Simulation summary

Compound & Space group & Functional & Result \\
\hline
orthorhombic PdAg$_{2}$S & No. 63 & r2SCAN meta-GGA & hyperbolic window width ΔE 0.01 eV; CIELAB chroma 1; color coordinate L* 69; a* (+ red, − green) 0.00; CIE b* -1; lowest principal plasma energy 1.14 eV \\
hexagonal WC & No. 187 & r2SCAN meta-GGA & hyperbolic window width ΔE 0.00 eV; CIELAB chroma 4; color coordinate L* 72.5; a* (+ red, − green) 0.00; CIE b* -4; lowest principal plasma energy 3.09 eV \\
Pa3Ru7P4 & C2/m & r2SCAN meta-GGA & hyperbolic window width ΔE 0.00 eV; CIELAB chroma 0.0; color coordinate L* 78.8; a* (+ red, − green) 0.00; CIE b* 0.0; lowest principal plasma energy 1.90 eV \\
cubic La$_{4}$Zn$_{2}$O & No. 227 & r2SCAN meta-GGA & hyperbolic window width ΔE 0.00 eV; CIELAB chroma 9; color coordinate L* 84.1; a* (+ red, − green) -3; CIE b* 8; lowest principal plasma energy 1.11 eV \\
RuCu2Zn5 & I4/mmm & r2SCAN meta-GGA & hyperbolic window width ΔE 0.00 eV; CIELAB chroma 7; color coordinate L* 75.2; a* (+ red, − green) 6; CIE b* -4; lowest principal plasma energy 4.06 eV \\
B2 TiCo & - & r2SCAN meta-GGA & hyperbolic window width ΔE 0.00 eV; CIELAB chroma 6; color coordinate L* 75; a* (+ red, − green) 2; CIE b* -6; lowest principal plasma energy 4.73 eV \\
trigonal BiSb$_{2}$Te$_{3}$ & No. 164 & r²SCAN+D4 & hyperbolic window width ΔE 0.00 eV; CIELAB chroma 3; color coordinate L* 87; a* (+ red, − green) 0.00; CIE b* -3; flat-surface absorptance averaged over the solar spectrum 35 % \\
rhombohedral TiVC$_{2}$ & No. 166 & r2SCAN meta-GGA & hyperbolic window width ΔE 0.00 eV; CIELAB chroma 7; color coordinate L* 74; a* (+ red, − green) 0.00; CIE b* -7; lowest principal plasma energy 4.78 eV \\
tetragonal Hf$_{4}$MnZn$_{3}$ & No. 123 & r2SCAN meta-GGA & hyperbolic window width ΔE 0.00 eV; CIELAB chroma 2; color coordinate L* 78; a* (+ red, − green) 2; CIE b* 2; lowest principal plasma energy 1.33 eV \\
orthorhombic InGeBi & No. 62 & r²SCAN+rVV10 & hyperbolic window width ΔE 0.00 eV; CIELAB chroma 1; color coordinate L* 92; a* (+ red, − green) 0.00; CIE b* 1; lowest principal plasma energy 5.49 eV \\
rhombohedral Ni$_{2}$Bi$_{3}$ & No. 167 & r²SCAN+rVV10 & hyperbolic window width ΔE 0.00 eV; CIELAB chroma 2; color coordinate L* 82; a* (+ red, − green) 2; CIE b* -2; lowest principal plasma energy 4.16 eV \\
cubic Cu$_{2}$TiAl & No. 225 & r2SCAN meta-GGA & hyperbolic window width ΔE 0.00 eV; CIELAB chroma 7; color coordinate L* 68.4; a* (+ red, − green) 6; CIE b* 4; lowest principal plasma energy 4.84 eV \\
tetragonal Pt$_{5}$AlP & No. 123 & r2SCAN meta-GGA & hyperbolic window width ΔE 0.00 eV; CIELAB chroma 1; color coordinate L* 82; a* (+ red, − green) 1; CIE b* 0.0; lowest principal plasma energy 2.86 eV \\
rhombohedral Nb$_{6}$Zn$_{7}$ & No. 166 & r2SCAN meta-GGA & hyperbolic window width ΔE 0.00 eV; CIELAB chroma 5; color coordinate L* 80.1; a* (+ red, − green) 0.00; CIE b* 5; lowest principal plasma energy 2.18 eV \\
tetragonal Nb$_{5}$Sb$_{4}$ & No. 87 & r²SCAN+rVV10 & hyperbolic window width ΔE 0.00 eV; CIELAB chroma 2; color coordinate L* 75; a* (+ red, − green) 0.00; CIE b* 2; lowest principal plasma energy 2.62 eV \\
ZrNi4Zn & F-43m & r2SCAN meta-GGA & hyperbolic window width ΔE 0.00 eV; CIELAB chroma 9; color coordinate L* 79; a* (+ red, − green) 7; CIE b* 5.9; lowest principal plasma energy 2.99 eV \\
tetragonal Fe$_{3}$Co$_{4}$Si & No. 139 & r2SCAN meta-GGA & hyperbolic window width ΔE 0.00 eV; CIELAB chroma 2; color coordinate L* 78; a* (+ red, − green) 1; CIE b* 1; lowest principal plasma energy 5.76 eV \\
tetragonal Zr$_{5}$BN$_{4}$ & No. 87 & r2SCAN meta-GGA & hyperbolic window width ΔE 0.00 eV; CIELAB chroma 11; color coordinate L* 64; a* (+ red, − green) 9; CIE b* 7; lowest principal plasma energy 5.28 eV \\
Ba3ZnAl4 & Pmmn & r2SCAN meta-GGA & hyperbolic window width ΔE 0.00 eV; CIELAB chroma 3; color coordinate L* 77; a* (+ red, − green) -2; CIE b* 2; lowest principal plasma energy 1.02 eV \\
tetragonal BaSn$_{2}$Bi & No. 123 & r²SCAN+rVV10 & hyperbolic window width ΔE 0.00 eV; CIELAB chroma 4; color coordinate L* 90; a* (+ red, − green) -1; CIE b* 4; lowest principal plasma energy 6.02 eV \\
tetragonal Zr$_{3}$Se & No. 86 & r²SCAN+D4 & hyperbolic window width ΔE 0.00 eV; CIELAB chroma 2; color coordinate L* 80; a* (+ red, − green) 0.00; CIE b* 2; lowest principal plasma energy 1.43 eV \\
orthorhombic Ca$_{5}$Si$_{7}$ & No. 63 & r2SCAN meta-GGA & hyperbolic window width ΔE 0.00 eV; CIELAB chroma 14; color coordinate L* 59; a* (+ red, − green) 8; CIE b* -11; lowest principal plasma energy 1.76 eV \\
tetragonal Y$_{5}$GaSn$_{2}$ & No. 140 & r2SCAN meta-GGA & hyperbolic window width ΔE 0.00 eV; CIELAB chroma 6; color coordinate L* 74.5; a* (+ red, − green) 0.00; CIE b* 6; lowest principal plasma energy 1.37 eV \\
Co2Si & Pnma & r2SCAN meta-GGA & hyperbolic window width ΔE 0.00 eV; CIELAB chroma 5; color coordinate L* 79; a* (+ red, − green) 0.00; CIE b* 5; lowest principal plasma energy 2.67 eV \\
L21 Co$_{2}$MnGe & - & r2SCAN meta-GGA & hyperbolic window width ΔE 0.00 eV; CIELAB chroma 9; color coordinate L* 72; a* (+ red, − green) -3; CIE b* -9; lowest principal plasma energy 4.89 eV \\
monoclinic La$_{2}$IrAu & No. 11 & r2SCAN meta-GGA & hyperbolic window width ΔE 0.00 eV; CIELAB chroma 3; color coordinate L* 74; a* (+ red, − green) 0.00; CIE b* -3; lowest principal plasma energy 3.47 eV \\
MgCu2-type ZrW$_{2}$ & - & r2SCAN meta-GGA & hyperbolic window width ΔE 0.00 eV; CIELAB chroma 1; color coordinate L* 81.6; a* (+ red, − green) -1; CIE b* 0.0; lowest principal plasma energy 4.57 eV \\
Dy2Ni2In & P4/mbm & r²SCAN+rVV10 & hyperbolic window width ΔE 0.00 eV; CIELAB chroma 3; color coordinate L* 79.7; a* (+ red, − green) 0.00; CIE b* 3; lowest principal plasma energy 3.61 eV \\
tetragonal Sm$_{9}$Ga$_{4}$ & No. 87 & r2SCAN meta-GGA & hyperbolic window width ΔE 0.00 eV; CIELAB chroma 2; color coordinate L* 79; a* (+ red, − green) 1; CIE b* 2; lowest principal plasma energy 1.51 eV \\
Ti2CN & Imma & r2SCAN meta-GGA & hyperbolic window width ΔE 0.00 eV; CIELAB chroma 8; color coordinate L* 61; a* (+ red, − green) 1; CIE b* -8; lowest principal plasma energy 5.69 eV \\
Nd4InTe3 & I4/mmm & r2SCAN meta-GGA & hyperbolic window width ΔE 0.00 eV; CIELAB chroma 9; color coordinate L* 67; a* (+ red, − green) -2; CIE b* 9; lowest principal plasma energy 2.77 eV \\
tetragonal Zr$_{6}$Pb$_{2}$O & No. 128 & r2SCAN meta-GGA & hyperbolic window width ΔE 0.00 eV; CIELAB chroma 2; color coordinate L* 75.3; a* (+ red, − green) 2; CIE b* 1; lowest principal plasma energy 2.27 eV \\